Calculated properties

[r²SCAN+U] Cr1 O6 Sc1 Te1 [P-31c, No. 163]: largest atomic moment = 2.42 μB, magnetisation = 0.00 T, lead of parallel spins over the best other order = -7 meV per magnetic atom
[r²SCAN+rVV10] Nd1 Pr1 Te2 [R-3m, No. 166]: formation energy = -1.70 eV/atom
[DFT-r2SCAN] Fe1 Ir2 Sn1 [P4/mmm, No. 123]: shear modulus = 31 GPa, Young's modulus = 88 GPa
[DFT-r2SCAN] Ga1 In1 S3 [Cc, No. 9], ISPIN = 1: density = 3.92 g/cm³, cohesive energy = 3.62 eV/atom
[DFT-r2SCAN] LiMgGa [Pnma], (101) surface: work function = 2.97 eV
[r²SCAN+U] Cd3 Mn1 O4 [Cmmm, No. 65]: density = 7.55 g/cm³, energy above competing phases = 19 meV/atom, states at Fermi level = 0.03 per eV per atom
[DFT-HSE06] Ag1 B2 Ba2 Li1 S6 [P2_1/c, No. 14]: formation energy = -1.23 eV/atom
[DFT-r2SCAN] Ti2 Tl1 W1 [Fm-3m, No. 225]: formation energy = 0.10 eV/atom
[DFT-r2SCAN] Ca2 Li1 Mg3 [R-3m, No. 166]: phonon-limited resistivity at 300 K along the best direction in r2SCAN, with any correction for spin-orbit coupling = 8.21 μΩ cm, product of density and phonon-limited resistivity at 300 K = 14.7 μΩ cm g/cm³
[r²SCAN+U] Ni5 O8 [C2/m, No. 12]: density = 5.69 g/cm³, energy above competing phases = 83 meV/atom
[r²SCAN+U] Tl2VO3 [Pnma]: formation energy = -1.68 eV/atom
[r²SCAN+rVV10] Co1 S2 Zn1 [P-4m2, No. 115]: density = 4.22 g/cm³, energy above competing phases = 14 meV/atom, cohesive energy = 3.93 eV/atom